formula	symmetry	functional	single-layer strain on separation from the parent crystal [%]	bulk interlayer spacing [Å]	shortest interlayer contact [Å]
C	P6/mmm	r²SCAN+rVV10	0.0	3.55	3.55
Mg₂In₂SeS₄	P3̄m1, trigonal	r²SCAN+rVV10	-0.2	15.75	3.77
CrTiV2O10	P-4m2	r²SCAN+rVV10	-0.8	4.12	2.54
PdTeSe	P3m1	r²SCAN+rVV10	-2.3	4.98	3.23
TiSb₃S₈	R3̄m, rhombohedral	r²SCAN+rVV10	0.0	5.92	3.56
GeAs₃	R3̄m, rhombohedral	r²SCAN+rVV10	-1.5	3.54	3.08
Bi2InTe4	R-3m	r²SCAN+rVV10	-0.6	14.12	3.85
GeAtBr	P3m1, trigonal	r²SCAN+rVV10	0.0	6.61	4.01
HfNbS₄	C2/m, monoclinic	r²SCAN+rVV10	0.0	5.89	3.52
BiSb₂Te₄	R3̄m, rhombohedral	r²SCAN+rVV10	-1.1	13.05	3.65
Mo(PO₄)₂	P3̄m1, trigonal	r²SCAN+rVV10	0.0	5.65	2.91
V₃O₆(AsO₄)	P4̄m2, tetragonal	r²SCAN+rVV10	-0.7	4.17	2.59
CoTe₂	P3̄m1, trigonal	r²SCAN+rVV10	-4.7	5.54	3.62
TiNb2S6	C2/m	r²SCAN+rVV10	0.0	5.86	3.45
In(SeO₃)Cl	Pbca, orthorhombic	r²SCAN+rVV10	0.0	8.04	3.37
BaCa₃Pt	I4mm, tetragonal	r²SCAN+rVV10	-2.7	5.95	4.05
BiNiTe	P3m1	r²SCAN+rVV10	-0.5	5.33	3.58
Ni₂AsSe₂	P6₃/mmc, hexagonal	r²SCAN+rVV10	-0.8	7.45	3.38
Ca₂N	R3̄m, rhombohedral	r²SCAN+rVV10	0.4	6.40	4.42
AgSnTeSe	R3̄m, rhombohedral	r²SCAN+rVV10	-0.3	14.13	3.95
Sr2N	R-3m	r²SCAN+rVV10	0.3	6.96	4.78
Zr2AsS2	R-3m	r²SCAN+rVV10	0.0	9.04	3.65
Mg₃VCl₈	R3̄m, rhombohedral	r²SCAN+U+rVV10	0.0	5.83	3.73
Ca₂RhSi	R3m, rhombohedral	r²SCAN+rVV10	2.2	7.62	4.36
AlOCl	Pca2₁, orthorhombic	r²SCAN+rVV10	0.0	8.15	3.63
BaCa₃Pd	I4mm, tetragonal	r²SCAN+rVV10	-3.7	5.85	4.09
Ba₂Zn	I4/mmm, tetragonal	r²SCAN+rVV10	-1.6	7.52	4.74
Mg(OH)₂	P3̄m1, trigonal	r²SCAN+rVV10	-0.2	4.61	1.91
La₃P₂	R3̄m, rhombohedral	r²SCAN+rVV10	-0.7	10.13	4.17
VRuBi	P4/nmm, tetragonal	r²SCAN+rVV10	0.0	11.66	4.14